Calculated properties

According to optB88-vdW//rev-vdW-DF2, the reaction CF4* → CF3* + F* on Mo(110) (remark: the same calculation in rev-vdW-DF2 missed its lab check) has a forward activation barrier from the adsorbed reactant of 1.00 eV and a transition-state energy relative to the gas-phase reactant of 0.80 eV.